Computed values

Al3InN4 [P-43m], Sn substituting for In, 1 in 4 / HSE06 (remark: doubtful) / net magnetic moment of the simulation cell (spin only): 0.000 Bohr magnetons / largest local spin magnetic moment μ$_{spin}$: 0.000 Bohr magnetons
MgGeP2 [I-42d], neutral P vacancy, 32-atom cell / PBEsol / net magnetic moment of the simulation cell (spin only): 0.924 Bohr magnetons / largest local spin magnetic moment μ$_{spin}$: 0.099 Bohr magnetons
trigonal Cd$_4$S$_3$Se [No. 156], substitutional Cu on the Cd site (site 4 of 4), 1 in 16 / PBEsol (remark: doubtful) / net magnetic moment of the simulation cell (spin only): 0.366 Bohr magnetons / largest local spin magnetic moment μ$_{spin}$: 0.113 Bohr magnetons
orthorhombic ZnMg$_2$O$_3$ [No. 71], neutral Zn vacancy, under +1.5% of biaxial strain in the (001) plane ({110} on the underlying cubic axes), 30-atom cell / PBEsol / net magnetic moment of the simulation cell (spin only): 1.985 Bohr magnetons / largest local spin magnetic moment μ$_{spin}$: 0.155 Bohr magnetons
MgMnO3 [R-3], Sn substituting for Mg, 1 in 8 / LDA / net magnetic moment of the simulation cell (spin only): 1.999 Bohr magnetons / largest local spin magnetic moment μ$_{spin}$: 3.010 Bohr magnetons
trigonal SnHfS$_4$ [No. 156], substitutional P on the S site (site 3 of 4), 25% P / r2SCAN+rVV10 (remark: doubtful) / net magnetic moment of the simulation cell (spin only): 0.094 Bohr magnetons / largest local spin magnetic moment μ$_{spin}$: 0.042 Bohr magnetons
trigonal MoWS$_2$Se$_2$ [No. 156], substitutional As on the S site (site 1 of 4), 1 in 12 / PBE+D3(BJ) (remark: doubtful) / net magnetic moment of the simulation cell (spin only): 0.092 Bohr magnetons / largest local spin magnetic moment μ$_{spin}$: 0.016 Bohr magnetons
HfO2 [Pca21], P substituting for O (3-fold site), 1 in 16 / PBE / net magnetic moment of the simulation cell (spin only): 1 Bohr magnetons / largest local spin magnetic moment μ$_{spin}$: 0.359 Bohr magnetons